First-principles data

r2SCAN+rVV10 run on AsBa₂Bi₂Sn₂ (space group C2/m) (remark: elastically unstable) finished: elastic constant (C11) = 63.4 GPa, elastic constant (C12) = 10.9 GPa, elastic constant (C13) = 29.3 GPa, elastic constant (C22) = 62.2 GPa, elastic constant (C23) = 26.6 GPa, elastic constant (C33) = 40.3 GPa
r2SCAN+rVV10 shifted to the HSE06 gap run on OSn (space group Pca2₁) finished: refractive index at 589 nm (along a) = 2.69, refractive index at 589 nm (along b) = 2.62, refractive index at 589 nm (along c) = 2.71; vs measured: OSn (P4/nmm): refractive index 2.78 (at 589 nm)
r2SCAN+rVV10 run on AmBa₂S₆ (space group P4₂/nmc) finished: electrons per atom (filled shells, Ba 5p) = 6.0, band centre from the valence band top (filled shells, Ba 5p) = -12.54 eV, electrons per atom (filled shells, Am 6d) = 2.4, electrons per atom (filled shells, Am 5f) = 6.3, band centre from the valence band top (filled shells, Am 5f) = -1.26 eV, electrons per atom (filled shells, S 3p) = 4.6
DFT (r2SCAN) run on NiRh2S2 (space group Ibam) finished: field gradient Vzz (Ni) = 3.07 ×10²¹ V/m², field gradient's asymmetry (Ni) = 0.76, quadrupole coupling size (Ni) = 12.0 MHz, highest NQR line (Ni) = 6.58 MHz, field gradient Vzz (Rh) = -5.27 ×10²¹ V/m², field gradient's asymmetry (Rh) = 0.96